r2SCAN+rVV10 predicts that zinc-blende-type AlN alloyed with Zn and Si at cation fractions of 12.5% and 12.5%, respectively (fully relaxed, single Al$_{36}$Zn$_{6}$Si$_{6}$N$_{48}$ SQS) has an effective coordination number of Al of 3.9, a mean interatomic distance from Al to its bonded neighbors of 1.884 Å, an effective coordination number of Si of 3.9, a mean interatomic distance from Si to its bonded neighbors of 1.768 Å, an effective coordination number of Zn of 3.9 and a mean interatomic distance from Zn to its bonded neighbors of 2.012 Å.

r2SCAN+rVV10 gives P42/nmc-phase ZrO$_{2}$ with 12.5% Al and 6.25% Si cation substitution, compensated by vacancies on 3.12% of the O sites (fully relaxed, single Zr$_{26}$Al$_{4}$Si$_{2}$O$_{62}$ SQS) an effective coordination number of Al of 4.7, a mean interatomic distance from Al to its bonded neighbors of 1.871 Å, an effective coordination number of Zr of 6.4, a mean interatomic distance from Zr to its bonded neighbors of 2.135 Å, an effective coordination number of Si of 4.0 and a mean interatomic distance from Si to its bonded neighbors of 1.656 Å.

r2SCAN+rVV10 gives (Ca, Hf) co-doped layered hexagonal AlN with 25% Ca and 25% Hf on the cation sites, layers held flat (fully relaxed, single Al$_{24}$Ca$_{12}$Hf$_{12}$N$_{48}$ SQS) an effective coordination number of Al of 4.1, a mean interatomic distance from Al to its bonded neighbors of 1.979 Å, an effective coordination number of Ca of 4.7, a mean interatomic distance from Ca to its bonded neighbors of 2.304 Å, an effective coordination number of Hf of 4.5 and a mean interatomic distance from Hf to its bonded neighbors of 2.104 Å.

r2SCAN+rVV10 gives layered hexagonal (held flat) Al0.67Sc0.33N with La on 12.5% of the cation sites (stress-free, one quasi-random Al26Sc16La6N48 cell) an effective coordination number of Al of 4.3, a mean interatomic distance from Al to its bonded neighbors of 1.980 Å, an effective coordination number of Sc of 4.7, a mean interatomic distance from Sc to its bonded neighbors of 2.139 Å, an effective coordination number of La of 4.8 and a mean interatomic distance from La to its bonded neighbors of 2.394 Å.

r2SCAN+rVV10 gives polar orthorhombic (Pca21) ZrO2 with Al on 6.25% of the cation sites and compensating vacancies on 1.56% of the O sites (clamped to the polar phase's (001) plane at +3% biaxial strain, in its own lowest orientation, one quasi-random Zr30Al2O63 cell) an effective coordination number of Al of 5.0, a mean interatomic distance from Al to its bonded neighbors of 1.906 Å, an effective coordination number of Zr of 6.2, a mean interatomic distance from Zr to its bonded neighbors of 2.140 Å, an effective coordination number of O of 3.1 and a mean interatomic distance from O to its bonded neighbors of 2.122 Å.

r2SCAN+rVV10 gives P-doped wurtzite Al$_{0.67}$Sc$_{0.33}$N (8.33% anion substitution) (fully relaxed, single Al$_{32}$Sc$_{16}$P$_{4}$N$_{44}$ SQS) an effective coordination number of Al of 3.8, a mean interatomic distance from Al to its bonded neighbors of 1.913 Å, an effective coordination number of Sc of 3.8, a mean interatomic distance from Sc to its bonded neighbors of 2.114 Å, an effective coordination number of N of 3.8 and a mean interatomic distance from N to its bonded neighbors of 1.948 Å.

r2SCAN+rVV10 gives zinc-blende-type Al$_{0.75}$Sc$_{0.25}$N alloyed with Lu at a cation fraction of 4.17% (fully relaxed, single Al$_{34}$Sc$_{12}$Lu$_{2}$N$_{48}$ SQS) an effective coordination number of Al of 4.0, a mean interatomic distance from Al to its bonded neighbors of 1.911 Å, an effective coordination number of Sc of 4.0, a mean interatomic distance from Sc to its bonded neighbors of 2.069 Å, an effective coordination number of Lu of 4.0 and a mean interatomic distance from Lu to its bonded neighbors of 2.140 Å.

r2SCAN+rVV10 gives zinc-blende-type AlN alloyed with Mg and Ti at cation fractions of 16.7% and 16.7%, respectively (fully relaxed, single Al$_{32}$Mg$_{8}$Ti$_{8}$N$_{48}$ SQS) an effective coordination number of Al of 3.9, a mean interatomic distance from Al to its bonded neighbors of 1.897 Å, an effective coordination number of Ti of 4.0, a mean interatomic distance from Ti to its bonded neighbors of 1.919 Å, an effective coordination number of Mg of 3.9 and a mean interatomic distance from Mg to its bonded neighbors of 2.051 Å.

r2SCAN+rVV10 predicts that B1-phase Al$_{0.67}$Sc$_{0.33}$N with Ca occupying 2.08% and Hf occupying 2.08% of cation sites (fully relaxed, single Al$_{30}$Sc$_{16}$HfCaN$_{48}$ SQS) has an effective coordination number of Al of 5.8, a mean interatomic distance from Al to its bonded neighbors of 2.078 Å, an effective coordination number of Sc of 5.9, a mean interatomic distance from Sc to its bonded neighbors of 2.170 Å, an effective coordination number of Ca of 5.9 and a mean interatomic distance from Ca to its bonded neighbors of 2.245 Å.

r2SCAN+rVV10 gives zinc-blende-type AlN alloyed with Ca and Hf at cation fractions of 16.7% and 16.7%, respectively (fully relaxed, single Al$_{32}$Ca$_{8}$Hf$_{8}$N$_{48}$ SQS) an effective coordination number of Al of 3.9, a mean interatomic distance from Al to its bonded neighbors of 1.912 Å, an effective coordination number of Hf of 4.0, a mean interatomic distance from Hf to its bonded neighbors of 2.049 Å, an effective coordination number of Ca of 4.0 and a mean interatomic distance from Ca to its bonded neighbors of 2.282 Å.

r2SCAN+rVV10 gives polar orthorhombic (Pca21) HfO2 with Al on 3.12% of the cation sites and Nb on 3.12% of the cation sites (stress-free, one quasi-random Hf30AlNbO64 cell) an effective coordination number of Al of 5.5, a mean interatomic distance from Al to its bonded neighbors of 1.967 Å, an effective coordination number of Hf of 6.7, a mean interatomic distance from Hf to its bonded neighbors of 2.128 Å, an effective coordination number of Nb of 6.5 and a mean interatomic distance from Nb to its bonded neighbors of 2.042 Å.

r2SCAN+rVV10 predicts that rock salt Al0.75Sc0.25N with Ti on 18.8% of the cation sites and compensating vacancies on 6.25% of the cation sites (stress-free, one quasi-random Al24Sc12Ti9N48 cell) has an effective coordination number of Al of 5.8, a mean interatomic distance from Al to its bonded neighbors of 2.056 Å, an effective coordination number of Sc of 5.9, a mean interatomic distance from Sc to its bonded neighbors of 2.163 Å, an effective coordination number of Ti of 5.3 and a mean interatomic distance from Ti to its bonded neighbors of 2.041 Å.

r2SCAN+rVV10 predicts that gadolinium-doped wurtzite AlN (8.33% of cation sites) ((0001) thin film under -2% biaxial strain, one quasirandom Al$_{44}$Gd$_{4}$N$_{48}$ supercell) has an effective coordination number of Al of 4.0, a mean interatomic distance from Al to its bonded neighbors of 1.882 Å, an effective coordination number of Gd of 4.0, a mean interatomic distance from Gd to its bonded neighbors of 2.196 Å, an effective coordination number of N of 3.8 and a mean interatomic distance from N to its bonded neighbors of 1.889 Å.

r2SCAN+rVV10 predicts that zinc-blende-type Al$_{0.67}$Sc$_{0.33}$N alloyed with Lu at a cation fraction of 4.17% (fully relaxed, single Al$_{30}$Sc$_{16}$Lu$_{2}$N$_{48}$ SQS) has an effective coordination number of Al of 4.0, a mean interatomic distance from Al to its bonded neighbors of 1.915 Å, an effective coordination number of Sc of 4.0, a mean interatomic distance from Sc to its bonded neighbors of 2.076 Å, an effective coordination number of Lu of 4.0 and a mean interatomic distance from Lu to its bonded neighbors of 2.144 Å.

r2SCAN+rVV10 predicts that wz-AlN:Mg,Zr with 25% Mg and 25% Zr as percentages of all cation sites (fully relaxed, single Al$_{24}$Mg$_{12}$Zr$_{12}$N$_{48}$ SQS) has an effective coordination number of Al of 3.9, a mean interatomic distance from Al to its bonded neighbors of 1.906 Å, an effective coordination number of Mg of 3.9, a mean interatomic distance from Mg to its bonded neighbors of 2.079 Å, an effective coordination number of Zr of 4.0 and a mean interatomic distance from Zr to its bonded neighbors of 2.073 Å.

r2SCAN+rVV10 predicts that (Be, O)-codoped zb-Al$_{0.67}$Sc$_{0.33}$N (Be on 4.17% of cation sites, O on 4.17% of anion sites) (fully relaxed, single Al$_{30}$Sc$_{16}$Be$_{2}$N$_{46}$O$_{2}$ SQS) has an effective coordination number of Al of 4.0, a mean interatomic distance from Al to its bonded neighbors of 1.906 Å, an effective coordination number of Sc of 4.0, a mean interatomic distance from Sc to its bonded neighbors of 2.069 Å, an effective coordination number of Be of 3.0 and a mean interatomic distance from Be to its bonded neighbors of 1.734 Å.

r2SCAN+rVV10 predicts that layered hexagonal (held flat) Al0.75Sc0.25N with P on 8.33% of the anion sites (stress-free, one quasi-random Al36Sc12P4N44 cell) has an effective coordination number of Al of 4.0, a mean interatomic distance from Al to its bonded neighbors of 1.955 Å, an effective coordination number of Sc of 4.5, a mean interatomic distance from Sc to its bonded neighbors of 2.135 Å, an effective coordination number of N of 4.1 and a mean interatomic distance from N to its bonded neighbors of 1.982 Å.

r2SCAN+rVV10 gives (Al + F)-doped rutile TiO$_{2}$ (16-f.u. cell, 1 Ti replaced with Al, 1 O replaced with F) (lowest-energy arrangement identified, zero stress, space group Cm (No. 8)) (remark: not checked against measurements) an effective coordination number of Al of 6, a maximum displacement of aluminum atoms from their ideal sites of 0.06 Å, a maximum displacement of oxygen atoms from their ideal sites of 0.07 Å and a maximum displacement of fluorine atoms from their ideal sites of 0.10 Å.

r2SCAN+rVV10 gives scandium-doped wurtzite AlN (41.7% of cation sites) ((0001) thin film under +2% biaxial strain, one quasirandom Al$_{28}$Sc$_{20}$N$_{48}$ supercell) an effective coordination number of Al of 3.9, a mean interatomic distance from Al to its bonded neighbors of 1.923 Å, an effective coordination number of Sc of 4.1, a mean interatomic distance from Sc to its bonded neighbors of 2.099 Å, an effective coordination number of N of 3.8 and a mean interatomic distance from N to its bonded neighbors of 1.977 Å.

r2SCAN+rVV10 predicts that Hf$_{0.5}$Zr$_{0.5}$O$_{2}$:Al (Pca2₁, 6.25% cation-site substitution, 1.56% of O sites vacant for charge balance) (lattice-matched to the polar phase's (001) plane under -2% biaxial strain, own minimum-energy orientation, cation disorder from a single Hf$_{15}$Zr$_{15}$Al$_{2}$O$_{63}$ SQS) has an effective coordination number of Al of 5.0, a mean interatomic distance from Al to its bonded neighbors of 1.905 Å, an effective coordination number of Hf of 6.6, a mean interatomic distance from Hf to its bonded neighbors of 2.125 Å, an effective coordination number of Zr of 6.5 and a mean interatomic distance from Zr to its bonded neighbors of 2.134 Å.

r2SCAN+rVV10 predicts that wz-AlN:Zn,Ti with 8.33% Zn and 8.33% Ti as percentages of all cation sites ((0001) thin film under -1% biaxial strain, one quasirandom Al$_{40}$Zn$_{4}$Ti$_{4}$N$_{48}$ supercell) has an effective coordination number of Al of 4.0, a mean interatomic distance from Al to its bonded neighbors of 1.880 Å, an effective coordination number of Zn of 4.0, a mean interatomic distance from Zn to its bonded neighbors of 2.015 Å, an effective coordination number of Ti of 4.0 and a mean interatomic distance from Ti to its bonded neighbors of 1.914 Å.

r2SCAN+rVV10 gives rutile-type TiO$_{2}$ with 1 Al and 1 Ta substituted on the Ti sublattice per 8-formula-unit cell (MoO$_{2}$-clamped (110) epitaxial film, most stable arrangement identified, space group Cm) (remark: not checked against measurements; for one orientation of the dopants) an effective coordination number of Al of 5.1, a maximum displacement of aluminum atoms from their ideal sites of 0.22 Å, a ⟨Ta–X⟩ bond length of 1.962 Å, a minimum first-shell bond length R$_{min}$ of Ta of 1.881 Å, an effective coordination number of Ta of 5.8 and a maximum displacement of tantalum atoms from their ideal sites of 0.16 Å.

r2SCAN+rVV10 predicts that zinc-blende-type AlN alloyed with Ca and Hf at cation fractions of 8.33% and 8.33%, respectively (fully relaxed, single Al$_{40}$Ca$_{4}$Hf$_{4}$N$_{48}$ SQS) has an effective coordination number of Al of 4.0, a mean interatomic distance from Al to its bonded neighbors of 1.903 Å, an effective coordination number of Hf of 4.0, a mean interatomic distance from Hf to its bonded neighbors of 2.038 Å, an effective coordination number of Ca of 4.0 and a mean interatomic distance from Ca to its bonded neighbors of 2.257 Å.

r2SCAN+rVV10 predicts that lutetium-doped wurtzite Al$_{0.67}$Sc$_{0.33}$N (12.5% of cation sites) (fully relaxed, single Al$_{26}$Sc$_{16}$Lu$_{6}$N$_{48}$ SQS) has an effective coordination number of Al of 3.9, a mean interatomic distance from Al to its bonded neighbors of 1.914 Å, an effective coordination number of Sc of 4.0, a mean interatomic distance from Sc to its bonded neighbors of 2.094 Å, an effective coordination number of Lu of 4.1 and a mean interatomic distance from Lu to its bonded neighbors of 2.174 Å.

r2SCAN+rVV10 gives zinc-blende-type Al$_{0.75}$Sc$_{0.25}$N alloyed with Zn and Si at cation fractions of 8.33% and 8.33%, respectively (fully relaxed, single Al$_{28}$Sc$_{12}$Si$_{4}$Zn$_{4}$N$_{48}$ SQS) an effective coordination number of Al of 3.9, a mean interatomic distance from Al to its bonded neighbors of 1.903 Å, an effective coordination number of Sc of 3.9, a mean interatomic distance from Sc to its bonded neighbors of 2.058 Å, an effective coordination number of Zn of 4.0 and a mean interatomic distance from Zn to its bonded neighbors of 2.029 Å.

r2SCAN+rVV10 predicts that polar orthorhombic (Pca2_1) ZrO$_{2}$, Al on 3.12% of cation sites, Sc on 3.12% of cation sites, compensating O vacancies on 1.56% of O sites (fully relaxed, single Zr$_{30}$AlScO$_{63}$ SQS) has an effective coordination number of Al of 4.2, a mean interatomic distance from Al to its bonded neighbors of 1.864 Å, an effective coordination number of Zr of 6.6, a mean interatomic distance from Zr to its bonded neighbors of 2.141 Å, an effective coordination number of Sc of 6.5 and a mean interatomic distance from Sc to its bonded neighbors of 2.141 Å.

r2SCAN+rVV10 predicts that yttrium-doped wurtzite AlN (16.7% of cation sites) ((0001) thin film under -1% biaxial strain, one quasirandom Al$_{40}$Y$_{8}$N$_{48}$ supercell) has an effective coordination number of Al of 4.0, a mean interatomic distance from Al to its bonded neighbors of 1.899 Å, an effective coordination number of Y of 4.0, a mean interatomic distance from Y to its bonded neighbors of 2.197 Å, an effective coordination number of N of 3.7 and a mean interatomic distance from N to its bonded neighbors of 1.915 Å.

r2SCAN+rVV10 predicts that antipolar orthorhombic Hf$_{0.5}$Zr$_{0.5}$O$_{2}$ (space group Pbca) in which aluminum and cerium substitute for 12.5% and 6.25% of the cations, respectively, and 3.12% of the oxygen sites are left empty to compensate (fully relaxed, single Hf$_{13}$Zr$_{13}$Al$_{4}$Ce$_{2}$O$_{62}$ SQS) has an effective coordination number of Al of 5.1, a mean interatomic distance from Al to its bonded neighbors of 1.916 Å, an effective coordination number of Hf of 6.7, a mean interatomic distance from Hf to its bonded neighbors of 2.130 Å, an effective coordination number of Zr of 6.6 and a mean interatomic distance from Zr to its bonded neighbors of 2.138 Å.

r2SCAN+rVV10 gives wurtzite AlN with Ca on 12.5% of the cation sites and Si on 12.5% of the cation sites (stress-free, one quasi-random Al36Ca6Si6N48 cell) an effective coordination number of Al of 3.8, a mean interatomic distance from Al to its bonded neighbors of 1.892 Å, an effective coordination number of Si of 3.9, a mean interatomic distance from Si to its bonded neighbors of 1.780 Å, an effective coordination number of Ca of 4.0 and a mean interatomic distance from Ca to its bonded neighbors of 2.237 Å.

r2SCAN+rVV10 predicts that HfO$_{2}$ in the tetragonal P42/nmc phase with 6.25% aluminum and 6.25% tantalum substitution on the cation sublattice (fully relaxed, single Hf$_{28}$Al$_{2}$Ta$_{2}$O$_{64}$ SQS) (remark: the tetragonal cell is distorted, and is tetragonal only on average) has an effective coordination number of Al of 4.0, a mean interatomic distance from Al to its bonded neighbors of 1.799 Å, an effective coordination number of Hf of 6.3, a mean interatomic distance from Hf to its bonded neighbors of 2.114 Å, an effective coordination number of Ta of 6.3 and a mean interatomic distance from Ta to its bonded neighbors of 2.029 Å.

r2SCAN+rVV10 predicts that Y-doped rocksalt Al$_{0.83}$Sc$_{0.17}$N with 12.5% of the cation sites substituted (fully relaxed, single Al$_{34}$Sc$_{8}$Y$_{6}$N$_{48}$ SQS) has an effective coordination number of Al of 5.5, a mean interatomic distance from Al to its bonded neighbors of 2.058 Å, an effective coordination number of Sc of 5.8, a mean interatomic distance from Sc to its bonded neighbors of 2.178 Å, an effective coordination number of Y of 5.8 and a mean interatomic distance from Y to its bonded neighbors of 2.275 Å.

r2SCAN+rVV10 gives Al-substituted Pbca HfO$_{2}$ (antipolar orthorhombic), Al/(all cations) = 6.25%, compensating O vacancy site fraction = 1.56% (lattice-matched to the polar phase's (111) plane under -1% biaxial strain, own minimum-energy orientation, cation disorder from a single Hf$_{30}$Al$_{2}$O$_{63}$ SQS) an effective coordination number of Al of 5.8, a mean interatomic distance from Al to its bonded neighbors of 1.962 Å, an effective coordination number of Hf of 6.7, a mean interatomic distance from Hf to its bonded neighbors of 2.120 Å, an effective coordination number of O of 3.4 and a mean interatomic distance from O to its bonded neighbors of 2.107 Å.